Relaxed structures from a DFT study of Mo on Si's site at the C core of the basal 90° Shockley partial in SiC (P63mc)

They can include metastable forms and reference structures, such as a clean host or a free molecule. Learned potentials proposed many of the starting structures, and made any amorphous part.

The defect in the dipole's cell (C448MoSi447, charge -2), relaxed in r2SCAN:
896
Lattice="19.5304 -20.1947 -1.4829 17.7455 20.1947 1.5496 0 0 12.3107" pbc="T T T"
C 7.032 -2.948 -0.05
Si 5.342 -2.242 -0.072
C 19.102 -17.971 -0.012
Si 20.9 -17.348 -0.011
C 20.984 -15.452 0.006
C 15.69 -15.426 0.001
Si 17.462 -14.804 0.007
Si 22.777 -14.828 0.012
C 17.5 -12.91 0.022
C 22.815 -12.921 0.03
Si 15.736 -12.28 0.021
Si 21.042 -12.287 0.028
Si 26.389 -12.311 0.047
C 10.429 -10.42 0.026
C 15.737 -10.401 0.034
C 21.053 -10.392 0.041
Si 13.963 -9.784 0.034
Si 19.273 -9.762 0.041
Si 24.62 -9.744 0.049
C 8.649 -7.953 0.012
C 13.943 -7.907 0.047
Si 10.422 -7.357 0.039
C 31.813 -5.316 0.036
Si 6.947 -4.829 -0.014
Si 28.18 -4.564 0.041
C 33.737 -2.813 0.012
C 28.17 -2.594 0.016
Si 31.968 -2.146 0
C 26.399 -10.392 0.052
C 19.251 -7.866 0.054
C 24.616 -7.828 0.059
C 29.973 -7.821 0.053
Si 15.698 -7.264 0.053
Si 21.023 -7.23 0.059
Si 26.4 -7.171 0.062
C 10.419 -5.508 0.055
C 15.65 -5.384 0.07
C 20.97 -5.341 0.074
C 26.384 -5.253 0.072
Si 12.163 -4.841 0.065
Si 17.396 -4.73 0.074
Si 22.739 -4.69 0.08
C 12.135 -2.98 0.089
C 17.288 -2.841 0.09
C 22.62 -2.8 0.101
Si 10.375 -2.491 0.066
Si 15.492 -2.223 0.1
Si 20.795 -2.187 0.096
Si 26.217 -2.064 0.109
C 10.349 -0.683 0.078
C 15.289 -0.34 0.11
C 20.571 -0.305 0.109
Si 18.77 0.319 0.101
C 25.812 -0.222 0.231
Si 13.453 0.26 0.167
Si 24.036 0.363 0.151
C 8.067 -0.47 1.419
C 2.911 -0.319 1.442
C 29.641 -0.191 1.38
Si 4.739 0.286 1.414
Si 18.243 -17.336 1.529
C 23.655 -15.471 1.549
C 18.329 -15.443 1.543
Si 14.832 -14.781 1.542
Si 20.11 -14.814 1.548
Si 7.771 -7.343 1.544
C 7.784 -5.486 1.533
C 4.434 -2.874 1.475
C 31.002 -2.759 1.548
Si 7.877 -2.316 1.503
Si 2.71 -2.214 1.475
Si 34.669 -2.185 1.546
Si 29.21 -2.038 1.524
C 34.882 -0.293 1.518
Si 36.68 0.331 1.526
Si 31.414 0.382 1.471
C 4.931 2.181 1.461
C 31.589 2.274 1.522
Si 6.774 2.763 1.471
Si 33.358 2.878 1.534
Si 28.164 3.011 1.537
C 6.818 4.679 1.506
Si 8.625 5.293 1.549
C 8.635 7.227 1.549
C 12.206 9.781 1.549
Si 10.429 10.443 1.542
C 15.8 12.309 1.535
C 21.103 12.285 1.542
Si 17.584 12.931 1.535
Si 22.876 12.893 1.545
Si 12.241 12.978 1.532
C 17.644 14.823 1.519
C 22.917 14.773 1.527
Si 14.098 15.486 1.515
Si 19.435 15.452 1.517
C 19.552 17.348 1.492
Si 17.809 17.995 1.492
C 14.858 -12.897 1.557
C 20.152 -12.914 1.564
C 25.488 -12.941 1.581
Si 13.09 -12.277 1.558
Si 18.383 -12.285 1.563
Si 23.713 -12.294 1.573
C 13.088 -10.41 1.57
C 18.389 -10.397 1.577
C 23.725 -10.388 1.585
Si 11.313 -9.81 1.568
Si 16.614 -9.768 1.576
Si 21.943 -9.754 1.583
Si 27.291 -9.742 1.593
C 11.303 -7.949 1.576
C 16.59 -7.88 1.591
C 21.929 -7.851 1.596
C 27.296 -7.815 1.598
Si 13.056 -7.303 1.59
Si 18.353 -7.244 1.595
Si 23.707 -7.206 1.6
Si 29.079 -7.163 1.59
C 13.025 -5.436 1.613
C 18.297 -5.359 1.611
C 23.666 -5.31 1.615
C 29.093 -5.231 1.581
Si 9.542 -4.891 1.592
Si 14.758 -4.757 1.614
Si 20.055 -4.714 1.616
Si 30.924 -4.655 1.573
Si 25.446 -4.639 1.619
C 9.562 -3.038 1.626
C 14.663 -2.876 1.635
C 19.936 -2.823 1.633
C 25.349 -2.746 1.646
Si 12.877 -2.251 1.647
Si 18.128 -2.203 1.633
Si 23.486 -2.152 1.644
C 17.923 -0.319 1.643
C 10.457 2.199 1.583
C 15.935 2.198 1.623
C 21.246 2.228 1.623
C 26.428 2.386 1.621
Si 12.284 2.756 1.611
Si 17.696 2.832 1.618
Si 22.987 2.872 1.624
C 12.237 4.678 1.584
C 17.613 4.724 1.596
C 22.92 4.759 1.6
C 28.178 4.865 1.552
Si 14.017 5.33 1.587
Si 19.378 5.362 1.595
Si 24.665 5.424 1.591
Si 29.947 5.444 1.552
C 13.993 7.242 1.57
C 19.339 7.257 1.578
C 24.642 7.297 1.578
C 29.954 7.316 1.566
Si 12.204 7.866 1.562
Si 17.558 7.877 1.573
Si 22.87 7.891 1.577
Si 28.179 7.916 1.568
C 17.55 9.77 1.557
C 22.857 9.765 1.565
Si 15.776 10.407 1.551
Si 21.091 10.397 1.559
Si 26.398 10.378 1.569
C 12.637 -0.411 1.692
C 23.203 -0.279 1.68
Mo 10.254 0.13 1.701
Si 16.106 0.301 1.653
Si 21.413 0.335 1.65
Si 26.633 0.529 1.807
Si 7.312 0.211 2.906
Si 28.817 0.539 2.888
C 6.994 -2.989 3.025
Si 5.311 -2.255 3.02
C 5.492 -0.359 2.981
C 32.247 -0.263 3.02
Si 2.059 0.317 2.993
C 7.634 2.115 3.027
C 2.235 2.211 3.009
Si 4.051 2.823 3.007
Si 5.929 5.334 3.046
C 16.894 17.361 3.035
C 19.101 -17.972 3.067
Si 20.898 -17.348 3.069
C 20.983 -15.452 3.085
C 15.69 -15.426 3.079
Si 17.462 -14.805 3.084
Si 22.776 -14.827 3.091
C 17.5 -12.91 3.099
C 22.815 -12.92 3.108
Si 15.736 -12.28 3.099
Si 21.042 -12.287 3.106
Si 26.387 -12.31 3.127
C 10.428 -10.42 3.103
C 15.737 -10.401 3.112
C 21.053 -10.392 3.119
C 26.398 -10.392 3.13
Si 13.963 -9.784 3.112
Si 19.273 -9.761 3.118
Si 24.619 -9.744 3.127
C 8.647 -7.953 3.088
C 13.943 -7.907 3.126
C 19.252 -7.866 3.132
C 24.616 -7.828 3.137
C 29.973 -7.821 3.13
Si 10.418 -7.352 3.111
Si 15.698 -7.262 3.132
Si 21.023 -7.23 3.137
Si 26.4 -7.171 3.139
C 10.406 -5.501 3.13
C 26.385 -5.253 3.149
C 31.813 -5.316 3.114
Si 6.93 -4.85 3.06
Si 12.135 -4.811 3.148
Si 28.18 -4.564 3.118
C 33.738 -2.813 3.089
C 28.171 -2.594 3.093
Si 31.968 -2.147 3.077
Si 34.036 0.346 3.053
C 34.207 2.238 3.071
C 29.009 2.395 3.06
Si 9.504 2.703 3.123
Si 30.764 2.937 3.065
C 9.515 4.642 3.112
C 14.932 4.707 3.131
C 20.275 4.736 3.137
C 25.545 4.827 3.131
C 30.813 4.814 3.087
Si 11.316 5.295 3.115
Si 16.705 5.349 3.13
Si 22.031 5.378 3.135
Si 27.301 5.459 3.098
C 11.309 7.223 3.102
C 16.67 7.25 3.113
C 21.995 7.266 3.118
C 27.294 7.323 3.105
Si 9.529 7.868 3.09
Si 14.884 7.872 3.107
Si 20.22 7.881 3.114
Si 25.52 7.908 3.113
C 9.536 9.793 3.081
C 14.882 9.773 3.092
C 20.207 9.766 3.099
C 25.511 9.77 3.108
Si 13.104 10.418 3.086
Si 18.438 10.402 3.093
Si 23.74 10.386 3.101
C 13.126 12.33 3.073
C 18.458 12.298 3.077
C 23.742 12.261 3.087
Si 14.919 12.945 3.071
Si 20.235 12.919 3.077
C 14.976 14.84 3.057
C 20.289 14.807 3.06
Si 22.071 15.426 3.059
Si 16.778 15.465 3.054
C 15.648 -5.382 3.15
C 20.97 -5.341 3.152
Si 17.393 -4.728 3.153
Si 22.739 -4.69 3.158
C 12.07 -2.928 3.184
C 17.279 -2.838 3.17
C 22.62 -2.8 3.179
Si 10.298 -2.394 3.231
Si 15.48 -2.217 3.173
Si 20.795 -2.186 3.173
Si 26.218 -2.064 3.186
C 15.256 -0.335 3.202
C 20.571 -0.304 3.186
Si 13.389 0.262 3.2
Si 18.769 0.32 3.178
Si 24.038 0.364 3.228
C 13.229 2.165 3.162
C 18.603 2.214 3.159
C 23.863 2.257 3.167
Si 15.005 2.808 3.154
Si 20.355 2.848 3.158
Si 25.571 2.96 3.158
C 25.814 -0.222 3.309
C 9.702 -0.621 3.626
C 8.196 -0.588 4.297
C 2.883 -0.32 4.543
C 29.641 -0.191 4.457
Si 4.691 0.293 4.519
Si 31.415 0.382 4.548
C 17.998 19.89 4.549
Si 18.242 -17.335 4.607
C 23.652 -15.467 4.631
C 18.328 -15.442 4.621
Si 14.832 -14.781 4.62
Si 20.109 -14.814 4.626
C 14.857 -12.897 4.635
C 20.152 -12.914 4.642
Si 13.09 -12.277 4.635
Si 18.383 -12.285 4.641
C 13.087 -10.41 4.647
Si 11.312 -9.809 4.643
C 11.301 -7.946 4.65
Si 7.764 -7.355 4.623
C 7.771 -5.504 4.612
C 4.419 -2.885 4.563
C 31.002 -2.759 4.626
Si 7.849 -2.413 4.566
Si 2.699 -2.216 4.562
Si 34.668 -2.186 4.624
Si 29.21 -2.038 4.602
C 34.881 -0.293 4.597
Si 36.678 0.33 4.608
C 4.913 2.187 4.551
C 31.589 2.274 4.599
Si 6.755 2.779 4.558
Si 33.358 2.878 4.611
Si 28.165 3.011 4.615
C 6.81 4.688 4.592
C 28.179 4.865 4.629
Si 8.62 5.294 4.637
Si 29.947 5.444 4.629
C 8.633 7.227 4.63
C 13.99 7.239 4.647
C 29.954 7.316 4.644
Si 12.202 7.864 4.639
Si 17.558 7.877 4.649
Si 28.179 7.916 4.645
C 12.206 9.78 4.626
C 17.55 9.769 4.634
C 22.856 9.764 4.641
Si 10.429 10.443 4.62
Si 15.776 10.407 4.628
Si 21.089 10.395 4.635
Si 26.397 10.378 4.645
C 15.799 12.309 4.613
C 21.098 12.281 4.619
Si 17.584 12.931 4.612
Si 22.871 12.886 4.622
Si 12.242 12.978 4.61
C 17.643 14.822 4.597
C 22.904 14.76 4.605
Si 14.098 15.486 4.593
Si 19.434 15.451 4.595
C 19.55 17.347 4.572
Si 17.807 17.994 4.57
C 25.486 -12.939 4.661
Si 23.711 -12.292 4.652
C 18.389 -10.396 4.654
C 23.725 -10.387 4.662
Si 16.614 -9.768 4.654
Si 21.942 -9.754 4.661
Si 27.291 -9.742 4.671
C 16.59 -7.88 4.668
C 21.929 -7.851 4.673
C 27.296 -7.815 4.676
Si 13.053 -7.298 4.663
Si 18.353 -7.244 4.672
Si 23.708 -7.206 4.678
Si 29.079 -7.163 4.668
C 13.017 -5.426 4.682
C 18.298 -5.358 4.688
C 23.666 -5.31 4.692
C 29.093 -5.231 4.659
Si 9.535 -4.926 4.679
Si 14.75 -4.752 4.688
Si 20.055 -4.713 4.693
Si 30.925 -4.655 4.65
Si 25.446 -4.639 4.696
C 9.531 -3.106 4.741
C 14.647 -2.861 4.711
C 19.936 -2.822 4.71
C 25.349 -2.746 4.723
Si 12.856 -2.258 4.726
Si 18.127 -2.201 4.707
Si 23.487 -2.152 4.72
C 17.922 -0.317 4.719
Si 16.104 0.305 4.721
Si 21.416 0.336 4.726
C 10.493 2.091 4.697
C 15.934 2.201 4.698
C 21.247 2.229 4.7
C 26.429 2.386 4.699
Si 12.293 2.762 4.689
Si 17.697 2.834 4.693
Si 22.988 2.872 4.701
C 12.232 4.672 4.663
C 17.613 4.725 4.673
C 22.92 4.759 4.677
Si 14.016 5.328 4.663
Si 19.378 5.362 4.672
Si 24.666 5.425 4.668
C 19.339 7.257 4.655
C 24.642 7.297 4.655
Si 22.87 7.891 4.654
C 12.548 -0.38 4.789
C 23.205 -0.279 4.757
Si 10.666 0.183 4.928
Si 26.633 0.529 4.885
Si 7.455 0.191 5.888
C 5.584 -0.364 6.012
Si 28.817 0.539 5.965
C 19.099 -17.97 6.146
Si 20.895 -17.345 6.149
Si 6.928 -4.863 6.142
C 6.989 -2.999 6.114
Si 5.317 -2.259 6.091
C 32.246 -0.263 6.098
Si 2.049 0.32 6.083
Si 34.035 0.346 6.132
C 7.67 2.102 6.076
C 2.23 2.214 6.092
C 34.206 2.238 6.149
C 29.008 2.395 6.137
Si 4.044 2.829 6.091
Si 30.764 2.937 6.143
Si 5.926 5.338 6.128
Si 14.919 12.945 6.149
C 14.975 14.84 6.134
C 20.284 14.803 6.139
Si 22.065 15.417 6.139
Si 16.777 15.464 6.133
C 16.894 17.361 6.114
C 15.69 -15.426 6.156
C 20.981 -15.45 6.164
Si 17.462 -14.804 6.162
Si 22.773 -14.825 6.17
C 17.5 -12.91 6.177
C 22.813 -12.919 6.187
Si 15.736 -12.28 6.176
Si 21.041 -12.286 6.184
Si 26.388 -12.31 6.204
C 10.429 -10.421 6.18
C 15.736 -10.4 6.189
C 21.052 -10.391 6.197
C 26.399 -10.392 6.208
Si 13.963 -9.783 6.188
Si 19.273 -9.761 6.196
Si 24.619 -9.744 6.205
C 8.647 -7.957 6.167
C 13.942 -7.905 6.199
C 19.252 -7.866 6.209
C 24.616 -7.828 6.215
C 29.973 -7.82 6.208
Si 10.421 -7.363 6.191
Si 15.697 -7.261 6.207
Si 21.024 -7.23 6.214
Si 26.4 -7.171 6.217
C 10.413 -5.518 6.211
C 15.646 -5.378 6.223
C 20.97 -5.341 6.228
C 26.385 -5.253 6.227
C 31.813 -5.316 6.191
Si 12.137 -4.819 6.225
Si 17.393 -4.728 6.228
Si 22.74 -4.69 6.235
Si 28.18 -4.564 6.196
C 17.279 -2.837 6.244
C 33.737 -2.813 6.168
C 28.171 -2.594 6.171
Si 15.481 -2.219 6.248
Si 20.797 -2.186 6.249
Si 31.968 -2.147 6.155
Si 18.776 0.321 6.25
C 13.241 2.17 6.24
C 18.606 2.215 6.234
C 23.863 2.257 6.245
Si 9.535 2.688 6.203
Si 15.017 2.815 6.231
Si 20.357 2.849 6.234
Si 25.571 2.959 6.236
C 9.523 4.629 6.187
C 14.934 4.71 6.208
C 20.275 4.737 6.214
C 25.545 4.827 6.208
C 30.813 4.814 6.165
Si 11.317 5.295 6.195
Si 16.708 5.351 6.207
Si 22.032 5.378 6.212
Si 27.301 5.459 6.176
C 11.309 7.222 6.18
C 16.671 7.251 6.191
C 21.996 7.266 6.195
C 27.294 7.322 6.182
Si 9.53 7.87 6.168
Si 14.884 7.872 6.184
Si 20.22 7.881 6.191
Si 25.52 7.907 6.191
C 9.537 9.793 6.159
C 14.882 9.772 6.169
C 20.207 9.765 6.176
C 25.511 9.769 6.185
Si 13.104 10.418 6.163
Si 18.438 10.402 6.17
Si 23.737 10.382 6.179
C 13.126 12.329 6.151
C 18.456 12.297 6.154
C 23.736 12.254 6.165
Si 20.232 12.915 6.155
C 12.076 -2.934 6.261
C 22.621 -2.8 6.256
Si 10.306 -2.408 6.293
Si 26.218 -2.064 6.264
C 15.253 -0.335 6.267
C 20.575 -0.304 6.261
Si 13.417 0.275 6.296
Si 24.038 0.364 6.305
C 25.815 -0.222 6.387
C 9.877 -0.577 6.6
C 8.293 -0.561 7.313
C 29.639 -0.191 7.535
C 4.429 -2.879 7.64
Si 7.887 -2.396 7.623
Si 2.708 -2.215 7.638
C 2.921 -0.319 7.608
Si 4.753 0.29 7.573
Si 31.413 0.382 7.626
C 4.932 2.184 7.619
Si 6.777 2.764 7.622
C 17.991 19.89 7.635
Si 18.241 -17.334 7.685
C 23.654 -15.469 7.704
C 18.328 -15.442 7.699
Si 14.832 -14.781 7.698
Si 20.109 -14.812 7.704
C 14.858 -12.898 7.713
C 20.151 -12.913 7.72
C 25.487 -12.942 7.736
Si 13.091 -12.278 7.712
Si 18.383 -12.285 7.719
Si 23.712 -12.293 7.729
C 13.089 -10.412 7.723
C 18.389 -10.396 7.731
C 23.725 -10.387 7.74
Si 11.314 -9.814 7.721
Si 16.614 -9.768 7.731
Si 21.943 -9.754 7.739
Si 27.291 -9.741 7.749
C 11.305 -7.955 7.728
C 16.59 -7.879 7.743
Si 7.767 -7.355 7.702
Si 13.056 -7.303 7.739
Si 18.353 -7.244 7.749
Si 29.079 -7.163 7.746
C 7.779 -5.502 7.691
C 29.093 -5.231 7.736
Si 30.924 -4.655 7.728
C 31.002 -2.759 7.704
Si 34.667 -2.185 7.703
Si 29.21 -2.038 7.68
C 34.878 -0.292 7.677
Si 36.675 0.332 7.688
C 31.588 2.274 7.677
Si 33.357 2.878 7.689
Si 28.164 3.011 7.693
C 6.818 4.679 7.663
C 12.238 4.675 7.741
C 17.616 4.727 7.75
C 28.178 4.865 7.707
Si 8.626 5.29 7.71
Si 14.021 5.332 7.742
Si 19.38 5.363 7.749
Si 24.666 5.424 7.746
Si 29.947 5.444 7.707
C 8.635 7.225 7.705
C 13.992 7.241 7.725
C 19.34 7.257 7.733
C 24.643 7.297 7.732
C 29.954 7.315 7.721
Si 12.204 7.866 7.717
Si 17.559 7.878 7.727
Si 22.87 7.89 7.732
Si 28.179 7.915 7.722
C 12.206 9.781 7.703
C 17.55 9.77 7.712
C 22.856 9.763 7.72
Si 10.43 10.444 7.697
Si 15.776 10.407 7.705
Si 21.088 10.393 7.714
Si 26.397 10.375 7.724
C 15.799 12.309 7.691
C 21.097 12.279 7.698
Si 17.583 12.93 7.69
Si 22.869 12.882 7.7
Si 12.242 12.978 7.687
C 17.642 14.822 7.675
C 22.902 14.754 7.685
Si 19.432 15.449 7.675
Si 14.098 15.486 7.671
C 19.546 17.345 7.655
Si 17.804 17.994 7.652
C 21.929 -7.851 7.751
C 27.296 -7.814 7.753
Si 23.708 -7.206 7.756
C 13.023 -5.431 7.758
C 18.299 -5.358 7.763
C 23.666 -5.31 7.77
Si 9.544 -4.924 7.751
Si 14.755 -4.755 7.765
Si 20.057 -4.714 7.769
Si 25.446 -4.639 7.774
C 9.557 -3.096 7.807
C 14.658 -2.863 7.787
C 19.939 -2.823 7.785
C 25.349 -2.745 7.801
Si 12.873 -2.262 7.803
Si 18.133 -2.202 7.781
Si 23.487 -2.152 7.798
C 17.932 -0.317 7.786
C 23.204 -0.279 7.834
Si 16.126 0.308 7.788
Si 21.416 0.336 7.804
C 10.513 2.088 7.779
C 15.943 2.203 7.771
C 21.246 2.229 7.778
C 26.428 2.386 7.777
Si 12.309 2.769 7.772
Si 17.703 2.836 7.769
Si 22.988 2.872 7.779
C 22.92 4.759 7.754
C 12.594 -0.376 7.87
Si 10.714 0.186 8.008
Si 26.632 0.529 7.964
Si 7.517 0.204 8.975
Si 28.816 0.539 9.044
C 5.629 -0.359 9.081
C 19.101 -17.97 9.222
Si 20.899 -17.346 9.223
C 20.983 -15.451 9.24
C 15.69 -15.426 9.235
Si 17.461 -14.804 9.24
Si 22.776 -14.827 9.246
C 8.648 -7.957 9.245
Si 6.939 -4.849 9.217
C 7.017 -2.974 9.181
C 33.736 -2.813 9.246
C 28.171 -2.594 9.249
Si 5.337 -2.252 9.163
Si 31.967 -2.146 9.233
C 32.244 -0.263 9.176
Si 2.068 0.32 9.15
Si 34.033 0.347 9.21
C 7.692 2.107 9.15
C 2.237 2.214 9.165
C 34.205 2.239 9.227
C 29.008 2.395 9.215
Si 4.054 2.826 9.162
Si 30.763 2.937 9.221
C 30.813 4.814 9.242
Si 5.929 5.333 9.202
Si 9.53 7.873 9.243
C 9.537 9.795 9.236
C 14.882 9.774 9.247
Si 13.105 10.419 9.241
Si 18.438 10.402 9.249
C 13.126 12.33 9.228
C 18.456 12.298 9.233
C 23.739 12.255 9.243
Si 14.919 12.945 9.227
Si 20.233 12.916 9.233
C 14.975 14.84 9.213
C 20.287 14.804 9.217
Si 22.068 15.42 9.217
Si 16.777 15.464 9.211
C 16.892 17.361 9.194
C 17.5 -12.91 9.255
C 22.815 -12.92 9.264
Si 15.736 -12.28 9.254
Si 21.042 -12.287 9.262
Si 26.387 -12.308 9.28
C 10.429 -10.421 9.259
C 15.738 -10.401 9.267
C 21.053 -10.392 9.274
C 26.398 -10.391 9.285
Si 13.964 -9.785 9.265
Si 19.273 -9.761 9.274
Si 24.619 -9.743 9.282
C 13.945 -7.909 9.276
C 19.252 -7.866 9.286
C 24.616 -7.828 9.293
C 29.973 -7.82 9.286
Si 10.424 -7.368 9.266
Si 15.699 -7.263 9.284
Si 21.023 -7.23 9.292
Si 26.4 -7.171 9.295
C 10.42 -5.526 9.281
C 15.652 -5.382 9.299
C 20.97 -5.341 9.306
C 26.384 -5.253 9.305
C 31.813 -5.316 9.269
Si 12.146 -4.828 9.301
Si 17.398 -4.731 9.305
Si 22.739 -4.69 9.313
Si 28.18 -4.564 9.274
C 12.098 -2.944 9.334
C 17.291 -2.84 9.319
C 22.621 -2.8 9.333
Si 15.501 -2.222 9.322
Si 20.796 -2.187 9.327
Si 26.217 -2.064 9.342
C 15.304 -0.336 9.329
C 20.573 -0.305 9.339
Si 18.774 0.32 9.329
C 13.262 2.176 9.315
C 18.605 2.214 9.313
C 23.862 2.258 9.323
Si 9.557 2.699 9.277
Si 15.029 2.821 9.309
Si 20.356 2.849 9.313
Si 25.57 2.959 9.314
C 9.529 4.636 9.261
C 14.941 4.715 9.285
C 20.275 4.737 9.292
C 25.545 4.827 9.286
Si 11.323 5.302 9.272
Si 16.713 5.354 9.285
Si 22.032 5.378 9.29
Si 27.301 5.459 9.253
C 11.311 7.226 9.257
C 16.673 7.253 9.268
C 21.996 7.265 9.274
C 27.295 7.322 9.26
Si 14.886 7.874 9.262
Si 20.22 7.881 9.27
Si 25.52 7.906 9.269
C 20.207 9.765 9.255
C 25.511 9.768 9.264
Si 23.738 10.382 9.257
Si 10.334 -2.413 9.36
Si 13.501 0.28 9.354
Si 24.037 0.363 9.384
C 25.813 -0.222 9.465
C 9.943 -0.572 9.634
C 8.357 -0.549 10.416
C 29.639 -0.191 10.613
Si 4.768 0.291 10.644
C 4.44 -2.874 10.711
Si 7.915 -2.379 10.703
Si 2.715 -2.213 10.711
C 2.93 -0.318 10.678
Si 31.413 0.382 10.704
C 4.938 2.185 10.691
Si 6.781 2.762 10.698
C 6.82 4.679 10.736
Si 14.098 15.486 10.748
C 19.551 17.347 10.73
Si 17.808 17.995 10.728
C 18.003 19.891 10.707
Si 18.243 -17.335 10.762
C 23.657 -15.471 10.781
C 18.329 -15.442 10.776
Si 14.831 -14.781 10.776
Si 20.11 -14.814 10.781
C 14.858 -12.897 10.79
C 20.152 -12.914 10.797
C 25.489 -12.942 10.813
Si 13.091 -12.277 10.791
Si 18.383 -12.285 10.796
Si 23.713 -12.294 10.806
C 13.089 -10.411 10.802
C 18.389 -10.397 10.809
C 23.725 -10.388 10.818
Si 11.313 -9.812 10.801
Si 16.614 -9.768 10.809
Si 21.943 -9.754 10.816
Si 27.291 -9.741 10.826
C 11.304 -7.951 10.809
C 16.59 -7.88 10.822
C 21.929 -7.851 10.829
C 27.296 -7.814 10.831
Si 7.766 -7.353 10.779
Si 13.059 -7.308 10.816
Si 18.353 -7.245 10.827
Si 23.707 -7.206 10.834
Si 29.079 -7.163 10.824
C 7.778 -5.499 10.768
C 13.032 -5.442 10.831
C 18.299 -5.359 10.842
C 23.666 -5.31 10.848
C 29.093 -5.231 10.814
Si 9.546 -4.943 10.816
Si 14.764 -4.76 10.842
Si 20.057 -4.714 10.848
Si 30.924 -4.655 10.806
C 9.564 -3.128 10.849
C 31.001 -2.759 10.782
Si 34.668 -2.185 10.78
Si 29.209 -2.038 10.758
C 34.881 -0.292 10.752
Si 36.679 0.332 10.761
C 10.541 2.103 10.839
C 31.588 2.274 10.755
Si 12.326 2.785 10.849
Si 33.357 2.879 10.767
Si 28.164 3.011 10.771
C 12.246 4.686 10.817
C 17.616 4.726 10.829
C 22.92 4.759 10.833
C 28.178 4.865 10.785
Si 8.624 5.304 10.779
Si 14.026 5.336 10.821
Si 19.38 5.363 10.828
Si 24.665 5.424 10.824
Si 29.947 5.444 10.785
C 8.633 7.233 10.778
C 13.995 7.245 10.803
C 19.34 7.257 10.811
C 24.643 7.297 10.811
C 29.954 7.316 10.799
Si 12.205 7.869 10.795
Si 17.559 7.879 10.806
Si 22.87 7.89 10.81
Si 28.179 7.915 10.801
C 12.207 9.782 10.781
C 17.551 9.771 10.79
C 22.856 9.763 10.798
Si 10.43 10.444 10.775
Si 15.776 10.408 10.784
Si 21.09 10.395 10.792
Si 26.397 10.375 10.802
C 15.8 12.309 10.769
C 21.1 12.282 10.775
Si 17.584 12.931 10.768
Si 22.873 12.887 10.778
Si 12.242 12.978 10.765
C 17.644 14.823 10.753
C 22.91 14.763 10.761
Si 19.434 15.451 10.752
Si 25.446 -4.639 10.852
C 14.68 -2.871 10.859
C 19.939 -2.823 10.864
C 25.348 -2.746 10.879
Si 12.906 -2.271 10.871
Si 18.133 -2.204 10.863
Si 23.486 -2.152 10.876
C 12.715 -0.378 10.889
C 17.933 -0.319 10.869
C 23.202 -0.279 10.912
Si 10.919 0.216 10.945
Si 16.124 0.304 10.878
Si 21.413 0.335 10.883
C 15.94 2.2 10.855
C 21.246 2.228 10.856
C 26.428 2.386 10.855
Si 17.701 2.834 10.85
Si 22.987 2.872 10.857
Si 26.631 0.529 11.041
Si 7.535 0.21 12.135
Si 28.815 0.539 12.122
C 5.617 -0.356 12.157
Si 2.067 0.319 12.22
C 7.688 2.12 12.228
C 2.238 2.213 12.239
Si 4.056 2.823 12.237
C 32.246 -0.263 12.253
Si 34.035 0.347 12.286
C 34.206 2.238 12.304
C 29.008 2.395 12.293
Si 9.538 2.726 12.331
Si 30.763 2.937 12.299
C 9.524 4.658 12.319
C 30.813 4.814 12.32
Si 5.932 5.332 12.277
Si 11.322 5.304 12.349
Si 27.301 5.459 12.331
C 11.312 7.229 12.334
C 16.672 7.252 12.346
C 27.294 7.322 12.338
Si 9.53 7.871 12.321
Si 14.886 7.874 12.341
Si 20.22 7.882 12.348
Si 25.52 7.907 12.347
C 9.537 9.794 12.314
C 14.882 9.774 12.325
C 20.208 9.767 12.333
C 25.511 9.769 12.342
Si 13.105 10.419 12.319
Si 18.439 10.403 12.327
Si 23.738 10.384 12.335
C 13.126 12.33 12.306
C 18.458 12.299 12.31
C 23.739 12.256 12.321
Si 14.919 12.945 12.305
Si 20.236 12.919 12.311
C 14.975 14.84 12.29
C 20.291 14.807 12.294
Si 22.074 15.426 12.293
Si 16.777 15.465 12.288
C 16.893 17.361 12.269
C 13.245 2.166 12.4
C 18.603 2.213 12.393
C 23.862 2.257 12.4
Si 15.015 2.811 12.392
Si 20.355 2.848 12.392
Si 25.57 2.959 12.392
C 14.936 4.71 12.364
C 20.275 4.736 12.371
C 25.545 4.827 12.364
Si 16.709 5.351 12.364
Si 22.031 5.378 12.368
C 21.995 7.266 12.352
C 18.002 19.89 13.78
